otherwise clean Si(001)-2×1, reaction AsH* → As* + H* (decomposition of an adsorbed fragment; the group's H moves to a surface Si atom that is two bonds from its site) bridging the two atoms of one dimer (Si and Si), 2.36 nm² cell by r2SCAN+rVV10 -> transition-state interatomic distance of the H–Si bond made in the reaction 1.73 angstrom, R(As-H) in the transition-state geometry, bond broken 2.09 angstrom, lower bound on the imaginary mode frequency at the first-order saddle point 740 cm⁻¹